DFT results

DD-PBE0 on HSE06 geometries gives fluorine at the oxygen position adjacent to germanium at the lanthanum position in hexagonal lanthanum(III) oxide in P3̄m1, No. 164 (charge +1, spin 1/2, on the O site with 6 La at a mean 2.73 Å, about Cs symmetry, nucleus: La with 6 O at 2.33 to 2.69 Å and 1 F at 2.69 Å, 3.97 Å from the atom with the most spin, mean of 2 alike) (remark: this charge is never the stable one; the isotropic part lacks core polarization) a ¹³⁹La isotropic hyperfine coupling constant of 15.5 MHz and a lanthanum-139 axial hyperfine parameter b (with A∥ = a + 2b) of 1.74 MHz.